Compound; Space group; Case; Method; Result
NaHf3N4; P63/mmc; -; r²SCAN; "shear modulus 106 GPa; E 261 GPa"
Nb13Ag2S24; #156; (0001) facet; r²SCAN; surface energy σ 0.26 J/m²
α-GaLiO2; -; -; r2SCAN+rVV10; total magnetic moment per atom 0.00 μB/atom
Sr2SiAs2TeO12; C2/m; -; HSE; total magnetic moment per atom 0.00 μB/atom